Crystal & Symmetry & Case & Functional & Remark & Electron effective mass [electron masses] \\
\hline
NaZnCl$_3$ & Cmc2$_1$, orthorhombic & - & r2SCAN+D3(BJ) & - & 0.45 \\
Li3TaS3Te & R3m & - & PBEsol & doubtful & 1.71 \\
KMg2Cd2Sb3 & R-3m & - & r2SCAN & - & 0.09 \\
RbCa$_3$ZnPAs$_2$ & Pmm2, orthorhombic & - & HSE06 & - & 0.23 \\
RbAgZnSe2 & Cmme & - & HISS & - & 0.27 \\
Na$_3$TaSe$_4$ & I$\bar{4}$2m, tetragonal & - & PBEsol & - & 0.96 \\
ordered AlSb$_{0.5}$As$_{0.5}$ & P$\bar{4}$m2, tetragonal & SL with (m, n) = (1, 1) & HLE17 & - & 0.14 \\
KCs$_2$BP$_2$ & I4/mmm, tetragonal & - & PBEsol & doubtful & 0.97 \\
Y2In3Ga3N8 & P3m1 & - & r2SCAN & - & 0.16 \\
SrTaNO$_2$ & P4mm, tetragonal & - & MS0 & - & 0.52 \\
GaAl$_2$N$_3$ & I$\bar{4}$m2, tetragonal & under biaxial strain of -2% in the (001) plane & PBEsol & - & 0.38 \\
Ca$_3$ZnO$_4$ & Pm, monoclinic & - & mBEEF & - & 0.41 \\
Nb$_2$Fe$_3$Sn$_2$ & R3m, rhombohedral & - & mBEEF & - & 0.37 \\
MgZnCd2Se4 & Cm & - & r2SCAN & - & 0.14 \\
LiAgTa$_2$O$_6$ & R3, rhombohedral & - & r2SCAN & - & 1.04 \\
GaBr2I & P63/mmc & - & HSE06 & doubtful: it relaxed to a cell whose proportions differ from the given one's by over 8% & 0.64 \\
Na$_5$LiO$_6$ & R32, rhombohedral & - & r2SCAN & - & 0.62 \\
La$_2$YScO$_6$ & R3, rhombohedral & - & WC & doubtful & 0.71 \\
ZnIn$_2$SeS$_3$ & Cm, monoclinic & - & PBEsol+U & - & 0.16 \\
MgLa$_2$O$_4$ & Imma, orthorhombic & - & PBEsol & - & 0.47 \\
GaAl3P2Sb2 & P-4m2 & - & PBEsol & - & 0.38 \\
Cd4SiGeO8 & F-43m & - & HLE16 & - & 0.30 \\
MgCd$_2$S$_3$ & P3m1, trigonal & +3.6% biaxial strain in (0001), no Poisson relaxation & PBEsol & doubtful & 0.15 \\
Mg$_4$VPAs$_6$ & Cm, monoclinic & - & HSE06 & - & 0.72 \\